Calculations on TiTa2NbC4 [P4mm] with r²SCAN+SOC yield a computed band gap of 0.00 eV.
With LDA, we obtain for a neutral Ge vacancy (site 9 of 10) in SnGe10Si [P3m1] (48-atom cell) (remark: doubtful) a net spin moment of the cell of 0.152 μB and a largest spin moment on one atom of 0.044 μB.
With GGA-PBEsol, we obtain for As substituting for Sb (next to 3 Al and 1 Ga) in Ga5Al3Sb8 [Cmm2] (1 in 16) a computed widest gap near the Fermi level of 0.372 eV and a computed gap between filled and empty levels of 0.372 eV.
With r²SCAN+rVV10, we obtain for a neutral Mn vacancy in ZrMnZn4 [F-43m] (24-atom cell) (remark: doubtful) a net spin moment of the cell of 4.55 μB.
With r²SCAN+SOC, we obtain for the (001) surface of BaCuSe2 [P4/nmm] (9.4 Å film) a density of states within about 0.2 eV of the Fermi level of 0.460 states/eV per atom.
Calculations on Sc substituting for Y (next to 2 Ir and 4 Te) in Y4IrTe3 [Cmmm] (1 in 16) with SevenNet-0 (machine-learned potential) yield a substitution energy of 0.25 eV.
Calculations on a Pt-for-Mg substitution (Pt$_{Mg}$) in rocksaline MgMoN$_{2}$ (substituted fraction x = 1/8) with HSE (remark: doubtful: it includes the strain energy of another functional's geometry) yield a substitution energy of 6.78 eV.
Calculations on the neutral F vacancy (V$_{F}$) in a sheet of YFBr$_{2}$ (36-atom cell, μ$_{i}$ = μ$_{i}$(pure element)) with GGA-PBEsol yield a formation energy of 6.64 eV.
Calculations on Pd$_{2}$Ge [I4/mmm] with LDA yield a density of states within about 0.4 eV of the Fermi level of 0.365 states/eV per atom.
Calculations on KNaSmTaO$_{5}$ [P4/nmm] with HSE yield a largest spin moment on one atom of 5.002 μB.
With HSE, we obtain for ZrGeO4 [I41/a] a computed band gap of 5.85 eV.
Calculations on the PdAuIn$_{2}$(110) surface [Fm-3m] (11.7-Å-thick slab) with GGA-PBEsol yield a surface energy of 0.65 J/m².
Calculations on HfTiTa2Pt2S12 [P1] with BEEF-vdW yield a density of states within about 0.4 eV of the Fermi level of 0.382 states/eV per atom.
Calculations on the CeY$_{3}$S$_{6}$(010) surface [P2$_{1}$/m] (3.9-Å-thick slab) with r²SCAN yield a net magnetic moment of 0.10 μB per atom.
Calculations on neutral He in an interstitial position (He$_{i}$) in CaZn [Cmcm] (24-atom host supercell) with r²SCAN yield a largest shift of a host atom of 0.081 Å.
Calculations on the MoNi$_{2}$Cu(110) surface [P4/mmm] (7.3-Å-thick slab) with HSE (remark: doubtful: it includes the strain energy of another functional's geometry) yield a surface energy of 2.31 J/m².
With r²SCAN, we obtain for Pd substituting for Rh (next to 2 Cu, 6 Mg and 6 Rh) in Mg5Rh6Cu [C2/m] (1 in 12) a lattice constant a of 7.514 Å, a lattice constant b of 13.00 Å, a lattice constant c of 4.336 Å, a mean distance from the doped site to its 14 nearest neighbours of 2.833 Å and a change in volume per atom of 0.351 %.
Calculations on Y$_{5}$Sc$_{3}$As$_{7}$P [R3m] with GGA-PBEsol yield a bulk modulus of 87 GPa.
With optB88-vdW, we obtain for a neutral B interstitial in Ba3Mg4Au4 [Immm] (33-atom cell, from the pure elements) (remark: doubtful: it includes the strain energy of another functional's geometry) a formation energy of 1.88 eV.
Calculations on the neutral O vacancy (V$_{O}$) (site 3 of 3) in BiGaO$_{3}$ [Pmc2$_{1}$] (30-atom host supercell) with HSE yield a mean outward shift of the defect site's first shell of neighbours of -0.092 Å and a largest shift of a host atom of 0.374 Å.
Calculations on the FeCo$_{5}$(10-10) surface [P-62m] (7.4-Å-thick slab) with HSE (remark: doubtful: the cells may be in different spin or electronic states, so their differences needn't come from the stated change) yield a density of states within about 0.2 eV of the Fermi level of 0.322 states/eV per atom, a spin polarisation near the Fermi level of -11.55 % and a largest spin moment on one atom of 3.146 μB.
With GGA-PBEsol, we obtain for Hf$_{2}$PdCu [P4/mmm] an elastic Debye temperature of 226.9 K.
With PET-MAD-S 1.6 (machine-learned potential), we obtain for the neutral Ti vacancy (V$_{Ti}$) (site 1 of 3) in Ti$_{2}$Se$_{3}$ [P-31c] (40-atom simulation cell, Ti-rich chemical potentials) a formation energy of 2.75 eV.
Calculations on Cd$_{4}$ZnS$_{4}$Se [R3m] with r²SCAN+D4 yield a hole mass (harmonic mean over directions) of 0.354 m_e.